DFT results

crystal; case; functional; remark; result
low-density a-InGaZnO₄ (ρ = 5.24 g/cm³); "O atom (bonded to 2 Ga and 1 Zn; to 2 Ga and 2 Zn without the defect; 2.90 Å from the defect) at an O vacancy (charge +2; the missing O was bonded to 2 Ga and 1 Zn; nearest metals Ga at 2.3 Å, Ga at 2.8 Å, Zn at 3.4 Å and In at 4.0 Å)"; LAK on r2SCAN geometries; "such values missed their lab check; a learned potential made the glass"; electric quadrupole coupling constant C_Q of the O-17 nucleus -4.36 MHz
(0001) surface of AlN, three quarters of its topmost aluminum atoms capped by NH₂ and the remainder by NH₃, after exchanging 3.0 NH₂ per square nanometer for bromine; 1.00 nm² cell; HSE06//r2SCAN+rVV10; "a rebuilt layer, which a real surface needn't reach; the polar slab has an unscreened field"; ΔE_vac vs. the unmodified surface (referenced to the potential deep in the slab) 1.66 eV